compound  space group  system  theory  remark  result
Ag2BiSbO2S2  Imma  -  rev-vdW-DF2  -  calculated E_g 0.41 eV
Ca3Zn9In2Ga intermetallic  Fmm2  -  DFT-r2SCAN  -  electronic DOS in a window of about ±0.4 eV centered on the Fermi energy 0.391 states/eV per atom
M-fergusonite NbLuO4  -  Au_{Nb} defect, substitution level 1/4  mTASK  -  calculated widest DOS gap near the Fermi level E_F 2.339 eV; calculated energy separation between the highest filled and lowest empty states 2.339 eV
cadmium mercury zinc telluride CdHg3ZnTe5  Imm2  (100)-oriented surface, 6.8 Å thick  DFT-HSE06  -  CBM depth below vacuum 3.85 eV
Ta2Pd4AgHg2 intermetallic  C2/m  -  vdW-DF  -  electronic DOS in a window of about ±0.4 eV centered on the Fermi energy 0.611 states/eV per atom
Y6FeSn2  P-62m  (10-10) surface, 7.0 Å film  DFT-PBEsol  -  surface energy γ 1.18 J m-2
Al2BAs3  Imm2  -  DFT (LDA)  doubtful: it includes the strain energy of another functional's geometry  formation energy per atom -0.21 eV per atom
YScIr intermetallic  Pnma  -  DFT-r2SCAN  -  unit-cell parameter a 7.114 Å; cell parameter along the b axis 4.183 Å; lattice parameter c 8.860 Å; theoretical density 8.215 g/cm³; mean distance to the closest neighbouring atom 2.751 Å; shortest interatomic distance 2.662 Å
Au4Cs4I3Br9  Amm2  -  DFT-r2SCAN  -  average volume per atom 36.8 Å^3/atom
iron aluminum germanide Fe2AlGe  Pm-3m  Ga_{Ge} defect (site 1 of 2), substitution level 1/8  r2SCAN+rVV10  doubtful: the cells may be in different spin or electronic states, so their differences needn't come from the stated change  electronic DOS in a window of about ±0.4 eV centered on the Fermi energy 0.523 states/eV per atom
Ti2MoAl  -  (110) film, about 14 Å thick  DFT-HSE06  -  workfunction 4.62 eV
Mg3La3AuIn2  P31m  neutral In vacancy, 27-atom cell  DFT-HSE06  -  electronic DOS in a window of about ±0.4 eV centered on the Fermi energy 0.630 states/eV per atom
Fe2Ni3 intermetallic  C2/m  -  MACE-MPA-0 (machine-learned potential)  -  bulk modulus 187 GPa
NbMoPt4 intermetallic  Pmmm  (110)-oriented surface, 4.5 Å thick  DFT-r2SCAN  -  mean distance to the closest neighbouring atom 2.610 Å; distance between the top and bottom atomic planes of the slab 2.337 Å; shortest interatomic distance 2.505 Å
Zr3PtNi2Zn3 intermetallic  P-62m  (10-10)-oriented surface, 12.0 Å thick  DFT-HSE06  doubtful: it includes the strain energy of another functional's geometry  surface energy γ 2.11 J m-2
Sc5Ru4Ga intermetallic  P4/mmm  -  r2SCAN+rVV10  -  electronic DOS in a window of about ±0.4 eV centered on the Fermi energy 0.646 states/eV per atom
Sc2Ir intermetallic  Fd-3m  Hf_{Sc} defect (6-fold site), substitution level 1/16  DFT (LDA)  doubtful: it includes the strain energy of another functional's geometry  ΔE_sub -0.16 eV
Zn4Cd2S2Te3Se  C2  -  DFT-r2SCAN  -  alloy formation enthalpy from the C222 parent compounds CdZn2STe2 and CdZn2SSe2 8.911 meV atom⁻¹
ScZr2Fe  Pnma  W substituting for Sc, 12.5% W  DFT-PBEsol  -  electronic DOS in a window of about ±0.4 eV centered on the Fermi energy 1.111 states/eV per atom
lutetium cobalt germanide LuCo2Ge2  I4/mmm  (100)-oriented surface, 3.9 Å thick  DFT (LDA)  -  workfunction 4.64 eV
magnesium iron aluminum oxide MgFeAlO4  Imma  -  optB88-vdW  not the ground state; doubtful: it includes the strain energy of another functional's geometry  formation energy per atom -2.61 eV per atom
Ruddlesden–Popper TiLaNaO4(100) surface  -  3.7 Å thick  r2SCAN+D3(BJ)  -  ionization energy 5.93 eV
Sc4CS3  Cmmm  -  DFT-HSE06  -  electronic DOS in a window of about ±0.4 eV centered on the Fermi energy 0.247 states/eV per atom; G_VRH 84.21 GPa; E_VRH 203.6 GPa; highest Gamma-point phonon wavenumber of the calculated cell 484.4 1/cm; Voigt-Reuss-Hill Poisson ratio ν_VRH 0.209; longitudinal wave speed c_L in a polycrystal 7.917 km/s
Zn3S2Se  P31m  (10-10) surface, 11.5 Å film  r2SCAN+SOC  doubtful: it includes the strain energy of another functional's geometry  surface energy γ 0.42 J m-2
BaMg5Pt2 intermetallic  Immm  (010)-oriented surface, 8.2 Å thick  HSE12s  doubtful: it includes the strain energy of another functional's geometry  surface energy γ 0.72 J m-2
CaCu2Al  P63/mmc  -  DFT-r2SCAN  doubtful  electronic DOS in a window of about ±0.4 eV centered on the Fermi energy 0.433 states/eV per atom
TiHfCN  P4mm  Zr substituting for Ti (next to 5 C and 1 N), 1 in 12  r2SCAN+SOC  -  electronic DOS in a window of about ±0.4 eV centered on the Fermi energy 0.277 states/eV per atom
RuAuZn2 intermetallic  P4/mmm  neutral Va_{Zn} defect, vs. pure elements, 32 atoms/cell  DFT-HSE06  doubtful: it includes the strain energy of another functional's geometry  energy of formation 2.63 eV
TiO2-II  -  Ag_{Ti} defect, substitution level 1/8  DFT-PBEsol  doubtful: the moment doesn't fit the electron count, so bands are partly filled on this k-mesh  net magnetic moment of the simulation cell (spin only) 0.653 μ_B; maximum atom-resolved spin moment 0.207 μ_B
BaAu2AlSn  Cmme  Si substituting for Sn, 1 in 6  DFT-HSE06  -  ΔE_sub 0.86 eV
La2Ir3AgGa4  P-4m2  neutral Ga vacancy (site 2 of 3), 30-atom cell  DFT-r2SCAN  -  electronic DOS in a window of about ±0.4 eV centered on the Fermi energy 0.610 states/eV per atom
ZrHfAsP(11-20) surface  R3m  7.3 Å thick  DFT (LDA)  doubtful: it includes the strain energy of another functional's geometry  surface energy γ 2.00 J m-2